When the reaction Mo(MeCp)(CO)2(NO) → Mo(MeCp)(CO)(NO)* + CO (Mo(MeCp)(CO)2(NO) = dicarbonyl(methylcyclopentadienyl)(nitrosyl)molybdenum) on β-Si3N4(0001) with 6.0 × 10¹⁴ cm⁻² OH and 6.0 × 10¹⁴ cm⁻² NH (in-plane cell area 1.50 nm², pressure of the gas 10 Pa) is calculated with transition-state theory on rev-vdW-DF2//r²SCAN+rVV10 (remark: this method missed its lab check on sticking probabilities; a lower path may exist; the slab has a lower form; with estimated vibrations), the log10 of the net rate per site in s⁻¹, ignoring competing reactions (150 °C) is -13.2, the log10 of the net rate per site in s⁻¹, ignoring competing reactions (250 °C) is -10.9, the log10 of the net rate per site in s⁻¹, ignoring competing reactions (350 °C) is -9.3 and the log10 of the net rate per site in s⁻¹, ignoring competing reactions (450 °C) is -8.2.
When a Si atom (bonded to 4 O at 1.59 to 1.63 Å; 4.7 Å into the amorphous SiO2 from the interface at the Si face (0001) of 4H-SiC) in a stack of model 4 of SiO2 on polar 4H-SiC surfaces is calculated with HSE06 ΔSCF (remark: atoms' shifts narrowly missed their lab check; one small model of the interface; the frozen core made Si's shifts 12% too large in test molecules; includes this model's interface dipole), the core-level Si 2p binding-energy shift (relative to the mean line inside the 4H-SiC) is 2.59 eV.
When a Si dangling bond (backed by two O and one Si) near the interface of SiO2 on Si(001) (model 2) (0.9 Å into the amorphous SiO2 from interface 1, total charge -1, reaction: Si-H + H in a bond of the channel → bare Si + H2) is calculated with HISS + transition-state theory with a kT/h prefactor (remark: one path at one site in one model; the bonds that change differ from those named; an end point may not be fully relaxed; more than one step, with one saddle converged; the same calculation in HSE06 missed its lab check), the log10 of the zero-point-corrected forward rate per second (at 125 °C) is -3.4 and the log10 of the zero-point-corrected forward rate per second (at 400 °C) is 3.5.
When acetic acid adsorbed on hydroxylated α-Al2O3(0001), with 15.3 bridging OH per nm² (adsorbed as the whole molecule, 0.73 per square nanometre) is calculated with r²SCAN+rVV10, the shortest hydrogen bond (O-H···O, from the adsorbate's H to the acceptor) is 1.46 Å, the largest change in O-H bond length on adsorption is 0.082 Å, the largest change in C-O bond length on adsorption is -0.044 Å and the largest change in C-C bond length on adsorption is 0.004 Å.